wurtzite-type Al0.67Sc0.33N with boron substituted on 16.7% of the cation sites, (0001) film, εxx = εyy = -1%, single SQS cell (Al24Sc16B8N48), lowest unconstrained switching pathway found, 48 f.u. switched; r²SCAN+rVV10 (remark: not checked against measurements); ferroelectric switching energy barrier: 48.4 meV per formula unit
polar orthorhombic (Pca21) Hf0.5Zr0.5O2 with Ge on 6.25% of the cation sites, (001) film at +1% biaxial strain, one quasi-random Hf15Zr15Ge2O64 cell, uniform polarization reversal with the polar and spacer layers swapping roles; DFT-PBEsol (remark: not checked against measurements); ferroelectric switching energy barrier: 7.5 meV per formula unit; energy offset of the reversed-polarization state from the starting state, without dopant migration: -0.4 meV per formula unit; c-axis spontaneous polarization, half the polarization change on switching: 41.3 μC/cm²
wurtzite-type AlN with scandium substituted on 45.8% of the cation sites, fully relaxed, one Al26Sc22N48 SQS, lowest unconstrained polarization switching pathway found for 48 f.u.; DFT-PBEsol (remark: not checked against measurements; the saddle is unconfirmed); ferroelectric switching energy barrier: 2.7 meV per formula unit
polar orthorhombic (Pca21) Hf0.5Zr0.5O2 with Ti on 6.25% of the cation sites, (001) film at -2% biaxial strain, one quasi-random Hf15Zr15Ti2O64 cell, uniform polarization reversal with the polar and spacer layers swapping roles; HSE06 on r²SCAN+rVV10 geometries (remark: not checked against measurements); ferroelectric switching energy barrier: 62.7 meV per formula unit
wz-AlN:Zn,Mo with 6.25% Zn and 2.08% Mo as percentages of all cation sites, fully relaxed, one Al44Zn3MoN48 SQS, lowest unconstrained polarization switching pathway found for 48 f.u.; DFT-r2SCAN (remark: not checked against measurements); ferroelectric switching energy barrier: 78.1 meV per formula unit
wurtzite-type AlN with gadolinium substituted on 16.7% of the cation sites, (0001) film, εxx = εyy = 0%, single SQS cell (Al40Gd8N48), lowest unconstrained switching pathway found, 48 f.u. switched; r²SCAN+rVV10 (remark: not checked against measurements); ferroelectric switching energy barrier: 64.3 meV per formula unit
HfO2 (Pca2₁) doped with Zr at 50% of the cation sublattice, fully relaxed, one Hf16Zr16O64 SQS, lowest unconstrained polarization switching pathway found for 32 f.u.; DFT-r2SCAN (remark: not checked against measurements); ferroelectric switching energy barrier: 61.4 meV per formula unit
ZrO2 (Pca2₁) doped with Ce at 6.25% of the cation sublattice, Zr30Ce2O64 SQS (one configuration), (111) film strained biaxially by -3%, collective polarization reversal, o-t-o path; DFT-r2SCAN (remark: not checked against measurements); ferroelectric switching energy barrier: 23.1 meV per formula unit; energy offset of the reversed-polarization state from the starting state, without dopant migration: 10.5 meV per formula unit; c-axis spontaneous polarization, half the polarization change on switching: 54.0 μC/cm²